DFT results

When Ga(NH₂)₂(NH₃)-NHGa(NH₂)₂(NH₃) dissolved in water (unreacted, with the bond to be attacked shown as a dash) is calculated with ωB97M-V/SMD//B3LYP-D4, the Wiberg bond index of the Ga–N bond to the leaving group is 0.47, the intrinsic atomic orbital (IAO) charge on the Ga center is 1.19 e, the leaving-nitrogen IAO charge is -0.95 e, the orbital energy of the HOMO is -8.627 eV and the E(LUMO) (may correspond to a diffuse state) is 0.492 eV. We ran ωB97M-V/SMD//B3LYP-D4 on the intermediate in the aqueous cleavage of the Ga-N bond of Ga(OH)F(H2O)-NHGa(OH)2(H2O) (a cluster model of GaN) by H2O2 (keeping its O-O bond) (3 further explicit waters, etchant at 1 mol/L, a path on which the metal first binds the new group; at this point: with the bond whole and a new group other than water on the metal) and found that its Wiberg bond index of the Ga–N bond to the leaving group is 0.55, its intrinsic atomic orbital (IAO) charge on the Ga center is 1.40 e and its leaving-nitrogen IAO charge is -0.96 e.